Formula; Symmetry; Case; Method; Remark; Result
reaction Mo(PhEt)2(g) + 22/3 (CH3)2NNH2(g) → Mo(s) + 22/3 CH3NCH2(g) + 22/3 HCN(g) + 26/3 CH4(g); -; PhEt: ethylbenzene; r2SCAN+rVV10//rev-vdW-DF2; this method missed its lab check, putting depositions too far uphill; "electronic reaction energy 5.90 eV; reaction free energy with each gas at 1 bar (200 °C) -7.46 eV; reaction free energy with each gas at 1 bar (300 °C) -9.88 eV; reaction free energy with each gas at 1 bar (400 °C) -12.29 eV"
TaBr5 + Al(CH3)3 → Ta(CH3)Br4 + Al(CH3)2Br (gas-phase ligand exchange); -; -; ωB97X-D3(BJ); -; "Ta-Br distance (reacting bond in the first reactant) 2.46 Å; Ta-Br Mayer bond order (reacting bond in the first reactant) 1.15; Hirshfeld charge on the Ta in the first reactant 0.48 e; Al-C distance (reacting bond in the second reactant) 1.96 Å; Al-C Mayer bond order (reacting bond in the second reactant) 1.05; Hirshfeld charge on the Al in the second reactant 0.59 e"
β-ZrF4(100) with one additional formula unit of ZrF4; -; reaction Zr* + F* + HNMe2(g) → Zr(NMe2)* + HF(g) at the added Zr atom (originally bonded to 6 F), 1.54 nm² cell; ωB97M-V//r2SCAN+rVV10; not checked against measurements; reaction energy of the ligand's uptake 0.78 eV
heavily bromine-doped ZnO (P63mc, 6.25% of the oxygen replaced, 2.6×10²¹ dopant atoms/cm³); -; periodic array of neutral dopants, at the undoped r2SCAN lattice, no spin-orbit coupling; LAK on r2SCAN geometries; the same calculation in HSE06 missed its lab check; "optical effective mass of the electrons 0.586 m_e; unscreened plasma energy 2.49 eV"
clean monoclinic ZrO2(001) surface; -; "surface O atom (bonded to 4 Zr; 2.6 Å below the surface's top heavy atom; one of 4 alike)"; r2SCAN ΔSCF on r2SCAN+rVV10 geometries; "its lab check passed, but had no case like this; the surface is metastable, as it has a lower form"; "core-level O 1s binding energy (from the vacuum level, calibrated to one measured line) 535.77 eV; core-level O 1s binding-energy shift (relative to the substrate's own line) 0.09 eV; initial-state part of the O 1s shift (relative to the substrate's own line) 0.02 eV; final-state (screening) part of the O 1s shift (relative to the substrate's own line) 0.07 eV"
ZnO; -; substitutional Sb impurity at the Zn site, charge +1, no free-carrier scattering, 1e20 defects/cm³; HSE06 (partly with r2SCAN force constants) + T-matrix and Boltzmann transport; the same calculation in r2SCAN missed its lab check on dopants that give free carriers; "mean phonon-defect scattering rate from the mass change alone (1.5 THz) 0.90 ns⁻¹; mean phonon-defect scattering rate from the mass change alone (2 THz) 4.5 ns⁻¹; mean phonon-defect scattering rate from the mass change alone (3 THz) 31 ns⁻¹; mean phonon-defect scattering rate from the mass change alone (4 THz) 20 ns⁻¹"
β-Si3N4; -; complex of a substitutional P impurity at the Si site and a substitutional C impurity at the Si site, in its lowest form at each charge; r2SCAN meta-GGA; "the supercell may bias an open shell's anisotropy; not checked against measurements"; "slope of the formation energy with tensile biaxial strain in the (001) plane (charge 0) 321 meV/%; slope of the formation energy with tensile strain under uniaxial stress along [100] (charge 0, minimum over orientations) 72 meV/%; slope of the formation energy with tensile strain under uniaxial stress along [100] (charge 0, maximum over orientations) 128 meV/%"
clean (100) surface of TiN; -; "reaction Hf(NMe2)4 → C8H23HfN4* + H* (by C-H scission, on the surface's metal atoms; Hf(NMe2)4 = tetrakis(dimethylamido)hafnium), 1.16 nm² cell"; r2SCAN+rVV10; crowded by its periodic images; "Bader charge of the reacting Ti atom at the transition state 1.80 e; Bader charge of the reacting C atom at the transition state 0.16 e; Bader charge of the reacting H atom at the transition state -0.34 e"
gas-phase dissociative ionization e⁻ + Pt(PMe3) → Pt + PMe3⁺ + 2 e⁻; -; -; B2GP-PLYP-D3(BJ)//ωB97X-D3(BJ); "not checked against measurements; includes a large, rough spin-orbit shift; a ground state's spin is unsure"; thermochemical threshold energy at 0 K 11.17 eV
step in which adsorbed CCCHCHCHO and adsorbed O react to give adsorbed CCCHCCHO and adsorbed OH on Cu(111); -; -; rev-vdW-DF2; -; "C-H distance in the transition state (breaking bond) 1.33 Å; H-O distance in the transition state (forming bond) 1.32 Å; magnitude of the transition state's imaginary frequency (rigid slab) 1269 cm-1; net Bader charge on the adsorbate in the transition state -1.66 e; zero-point correction to the forward barrier -0.18 eV"
Ru(0001)-(2×2) with 0.25 ML of O in hcp sites; -; "O atom (in O2Ru; bonded to Ru) of reacted RuO4 (split into O2Ru (on Ru) and 2 × O (on Ru)), coverage 0.99 per nm²"; RPBE ΔSCF on r2SCAN+rVV10 geometries; "not checked against measurements; other products may be lower"; core-level O 1s binding-energy shift (relative to O bonded to Ru in gaseous RuO4, after adding the adsorbate-free surface's work function) -4.60 eV
bulk crystalline LiF; Fm-3m; etch reaction LiF(s) + Hacac(g) → Li(acac)(g) + HF(g); HSE06-D3(BJ)//r2SCAN+rVV10; only r2SCAN+rVV10 has a lab check's verdict; overall reaction energy per atom removed 2.36 eV